Simulation summary

compound & symmetry & case & theory & a-axis length [Å] & cell length c [Å] & mass per unit volume [g/cm^3] & avg. NN distance r_NN [Å] & min. Se–1NN distance [Å] & longest Se–neighbour distance in the first coordination sphere [Å] \\
\hline
PbSn2Se3 & #164 & -1.5% uniaxial strain along [0001] & DFT-PBEsol & 4.260 & 10.25 & 7.024 & 2.984 & 2.972 & 3.038 \\